DFT results

## a-Ga-Zn-O (cation ratio Ga:Zn = 2:1), O atom (bonded to 2 Ga and 1 Zn; 3.92 Å from the defect) at interstitial H (charge -1; as H on metal; nearest metals Zn at 1.7 Å, Zn at 1.7 Å, Ga at 2.5 Å, Ga at 3.1 Å and Ga at 3.3 Å)
r2SCAN results
remark: such values missed their lab check; a learned potential made the glass; usually not the lowest form at this charge; includes a lasting rearrangement of the glass
quadrupole coupling C_Q of ¹⁷O: 5.57 MHz
field-gradient asymmetry η: 0.32